Simulation summary

1. CHfN2Ti2 [P3m1, no. 156], lattice fixed to that of HfZr2CN2: GGA-PBEsol average nearest-neighbor distance 2.262 Å, mean bond length between the Ti site and its 6 nearest neighbours 2.271 Å
2. cubic BaO3Zr [Pm-3m, no. 221], uniaxial ε_[111] = +2.4%, ε⊥ = 0: DFT-LDA average nearest-neighbor distance 2.266 Å, shortest Ba–X distance (X in the first shell) 2.942 Å, longest Ba bond length in the first coordination shell 2.989 Å
3. Hf2O6PbSr [Pmm2, no. 25], +1.5% shear, axes [010] and [100]: GGA-PBE average nearest-neighbor distance 2.166 Å, shortest Pb–X distance (X in the first shell) 2.538 Å, longest Pb bond length in the first coordination shell 2.571 Å
4. As6SSe4Te4, 2D sheet, lattice fixed to that of Sb6SSe4Te4: r2SCAN meta-GGA average nearest-neighbor distance 2.507 Å, thickness d from the bottommost to the topmost atom 6.702 Å, mean bond length between the As site and its 6 nearest neighbours 2.926 Å
5. CN2NbW2 [Cm, no. 8], (001)-plane biaxial strain: +1.5%, cell clamped out of plane: GGA-PBEsol average nearest-neighbor distance 2.184 Å, shortest W–X distance (X in the first shell) 2.162 Å, longest W bond length in the first coordination shell 2.235 Å
6. Li2NbO6Ta [R-3, no. 148], uniaxial ε_[11-20] = +2%, ε⊥ = 0: GGA-PBEsol average nearest-neighbor distance 1.990 Å, shortest Ta–X distance (X in the first shell) 1.983 Å, longest Ta bond length in the first coordination shell 1.995 Å
7. HfPtS4 [P2/m, no. 10], uniaxial ε_[100] = +2%, ε⊥ = 0: PBE+D3(BJ) average nearest-neighbor distance 2.443 Å, shortest Pt–X distance (X in the first shell) 2.417 Å, longest Pt bond length in the first coordination shell 2.439 Å
8. InScO3 [P3m1], on the lattice of LaScO3: DFT-LDA average nearest-neighbor distance 2.181 Å, mean bond length between the In site and its 8 nearest neighbours 2.455 Å
9. AlAuH4 [Cmmm, no. 65], lattice fixed to that of AuGaH4: rev-vdW-DF2 average nearest-neighbor distance 1.640 Å, mean bond length between the Al site and its 2 nearest neighbours 1.598 Å
10. C2MoTa [R-3m, no. 166], (10-10)-plane biaxial strain: +3.6%, cell clamped out of plane: GGA-PBEsol average nearest-neighbor distance 2.219 Å, shortest Ta–X distance (X in the first shell) 2.218 Å, longest Ta bond length in the first coordination shell 2.257 Å
11. ordered WTe1.5S0.5, 2D sheet, biaxially strained in plane by +1.5%: GGA-PBEsol average nearest-neighbor distance 2.560 Å, thickness d from the bottommost to the topmost atom 3.715 Å, shortest W–X distance (X in the first shell) 2.401 Å, longest W bond length in the first coordination shell 2.735 Å
12. TiS2, sheet, on the lattice of SnS2: GGA-PBEsol average nearest-neighbor distance 2.469 Å, thickness d from the bottommost to the topmost atom 2.583 Å, mean bond length between the Ti site and its 6 nearest neighbours 2.469 Å
13. WMo4 [Fmmm], +2% biaxial strain in the (001) plane, other dimensions held: GGA-PBE average nearest-neighbor distance 2.757 Å, shortest W–X distance (X in the first shell) 2.763 Å, longest W bond length in the first coordination shell 2.800 Å
14. Al3As2InPSb [Amm2, no. 38], lattice fixed to that of GaAl3PSbAs2: GGA-PBE average nearest-neighbor distance 2.474 Å, mean bond length between the In site and its 4 nearest neighbours 2.627 Å
15. As3Ga2In [Cm, no. 8], +4.5% shear, axes [100] and [010]: GGA-PBE average nearest-neighbor distance 2.521 Å, shortest Ga–X distance (X in the first shell) 2.466 Å, longest Ga bond length in the first coordination shell 2.563 Å
16. WMoTe4, sheet, +1.5% biaxial strain in its plane: GGA-PBEsol average nearest-neighbor distance 2.727 Å, thickness d from the bottommost to the topmost atom 4.096 Å, shortest Mo–X distance (X in the first shell) 2.685 Å, longest Mo bond length in the first coordination shell 2.872 Å
17. ordered Ga0.5Al1.5O3 [R3, no. 146], (0001)-plane biaxial strain: +2.4%, cell clamped out of plane: GGA-PBE average nearest-neighbor distance 1.921 Å, shortest Ga–X distance (X in the first shell) 1.962 Å, longest Ga bond length in the first coordination shell 2.153 Å
18. Ge4S5Te3 [Cm], on the lattice of Sn4S5Te3: GGA-PBEsol average nearest-neighbor distance 2.402 Å, mean bond length between the Ge site and its 6 nearest neighbours 2.706 Å
19. B2NSb [P-6m2], on the lattice of B2NAs: rev-vdW-DF2 average nearest-neighbor distance 1.765 Å, mean bond length between the Sb site and its 3 nearest neighbours 1.765 Å
20. ClScTe, 2D sheet: r2SCAN meta-GGA average nearest-neighbor distance 2.450 Å, thickness d from the bottommost to the topmost atom 5.908 Å, a-axis lattice constant 4.480 Å, unit-cell parameter b 6.240 Å
21. VTe2, sheet, +3% biaxial strain in its plane: GGA-PBEsol average nearest-neighbor distance 2.686 Å, thickness d from the bottommost to the topmost atom 3.394 Å, shortest Te–X distance (X in the first shell) 2.686 Å, longest Te bond length in the first coordination shell 2.686 Å
22. Hg8PdV3 [P4/mmm, no. 123], lattice fixed to that of V3PdZn8: GGA-PBE average nearest-neighbor distance 2.693 Å, mean bond length between the Hg site and its 12 nearest neighbours 2.727 Å
23. Ag2NiSn [F-43m], -1.5% uniaxial strain along [001], other dimensions held: GGA-PBEsol average nearest-neighbor distance 2.739 Å, shortest Sn–X distance (X in the first shell) 2.739 Å, longest Sn bond length in the first coordination shell 2.739 Å
24. ordered In0.75Al0.25N [P3m1, no. 156], lattice fixed to that of Ga3AlN4: GGA-PBEsol average nearest-neighbor distance 1.899 Å, mean bond length between the In site and its 4 nearest neighbours 1.973 Å
25. Ba2CaTi3O9 [Amm2], +1.5% biaxial strain in the (001) plane, other dimensions held: GGA-PBE average nearest-neighbor distance 2.041 Å, shortest O–X distance (X in the first shell) 1.829 Å, longest O bond length in the first coordination shell 2.021 Å
26. CIn2NTi4 [P-3m1, no. 164], uniaxial ε_[11-20] = +3%, ε⊥ = 0: GGA-PBEsol average nearest-neighbor distance 2.314 Å, shortest In–X distance (X in the first shell) 2.994 Å, longest In bond length in the first coordination shell 3.187 Å
27. Au3Co2 [R-3m, no. 166], lattice fixed to that of Co2Cu3: GGA-PBE average nearest-neighbor distance 2.509 Å, mean bond length between the Au site and its 12 nearest neighbours 2.556 Å
28. Al5Ta3 [Pmmm, no. 47], +3.6% shear, axes [010] and [100]: GGA-PBE average nearest-neighbor distance 2.755 Å, shortest Ta–X distance (X in the first shell) 2.738 Å, longest Ta bond length in the first coordination shell 3.015 Å
29. CoFe [Cmmm, no. 65], uniaxial ε_[100] = +4.5%, ε⊥ = 0: GGA-PBEsol average nearest-neighbor distance 2.457 Å, shortest Fe–X distance (X in the first shell) 2.457 Å, longest Fe bond length in the first coordination shell 2.474 Å
30. ordered TiS1.5Se0.5 [P3m1, no. 156], lattice fixed to that of Mo2S3Se: PBE+D3(BJ) average nearest-neighbor distance 2.410 Å, mean bond length between the Ti site and its 6 nearest neighbours 2.427 Å
31. Al3Ga2InN6 [P3m1, no. 156], (11-20)-plane biaxial strain: -2.4%, cell clamped out of plane: GGA-PBEsol average nearest-neighbor distance 1.894 Å, shortest N–X distance (X in the first shell) 1.842 Å, longest N bond length in the first coordination shell 2.132 Å
32. P2PbSi [R3m, no. 160], lattice fixed to that of PbSiAs2: PBE+D3(BJ) average nearest-neighbor distance 2.371 Å, average P-site bond length (first coordination sphere) 2.357 Å